compound, system, functional, remark, vibrational frequency of Cl in the fixed host (lowest of three modes) [cm⁻¹], vibrational frequency of Cl in the fixed host (middle of three modes) [cm⁻¹], vibrational frequency of Cl in the fixed host (highest of three modes) [cm⁻¹]
an extra Cl atom in amorphous W2N, "in one cell, at the highest saddle of the easiest endless path, with nearby atoms W 2.38, W 2.39, W 2.46, N 2.54, N 2.58, N 2.63, W 2.84, W 2.89, W 2.97 Å away", r2SCAN, "a learned potential made the glass; no mode is imaginary here, as the unstable one also moves the host", 128, 330, 405